DFT results

GeHf2O6 (space group C2), +3.6% biaxial strain in the (100) plane / SevenNet-l3i5 (machine-learned potential) / strain energy: 7.137 meV per atom / direction-averaged in-plane stress σip (positive for tension): 1.835 GPa
thortveitite-type Mg2As2O7 (space group C2/m), +1% uniaxial strain along [100] / DFT (r2SCAN) / strain energy: 0.368 meV per atom / tension-positive uniaxial stress: 1.219 GPa